Simulation summary

1. Ge, sulfur–vacancy pair, at the measured lattice, charge -1, spin 1/2, about Cs symmetry, nucleus: Ge with 4 Ge at 2.46 to 2.53 Å, 2.53 Å from the atom with the most spin, mean of 2 alike: HSE (remark: probably depends on the cell's size; sensitive to the k-mesh; the isotropic part lacks core polarization) principal ⁷³Ge hyperfine value (smallest in size) -24.8 MHz, principal ⁷³Ge hyperfine value (middle in size) -25.6 MHz, principal ⁷³Ge hyperfine value (largest in size) -35.8 MHz
2. AlN, beryllium-for-aluminum substitution next to a germanium-for-aluminum substitution, charge +1, spin 1/2, about C1 symmetry, nucleus: Ge with 4 N at 1.87 to 1.88 Å, part of the defect, 3.75 Å from the atom with the most spin: HSE (remark: the isotropic part lacks core polarization) principal ⁷³Ge hyperfine value (smallest in size) 0.37 MHz, principal ⁷³Ge hyperfine value (middle in size) 0.53 MHz, principal ⁷³Ge hyperfine value (largest in size) 0.57 MHz
3. hexagonal GeO<sub>2</sub>, hafnium-for-germanium substitution next to the germanium vacancy, charge -1, spin 1/2, about C1 symmetry, nucleus: Ge with 4 O at 1.73 to 1.85 Å, 2.73 Å from the atom with the most spin: HSE (remark: the isotropic part lacks core polarization) principal ⁷³Ge hyperfine value (smallest in size) 8.96 MHz, principal ⁷³Ge hyperfine value (middle in size) 9.30 MHz, principal ⁷³Ge hyperfine value (largest in size) 9.89 MHz
4. zinc-blende Si<sub>0.5</sub>Ge<sub>0.5</sub> [F-43m, no. 216], palladium-for-silicon substitution, an ordered alloy, charge +1, spin 1/2, about C3v symmetry, nucleus: Ge with 3 Si at 2.39 Å and 1 Pd at 2.43 Å, with the most spin: HSE (remark: sensitive to the k-mesh; the isotropic part lacks core polarization) principal ⁷³Ge hyperfine value (smallest in size) -36.9 MHz, principal ⁷³Ge hyperfine value (middle in size) -36.9 MHz, principal ⁷³Ge hyperfine value (largest in size) -80.8 MHz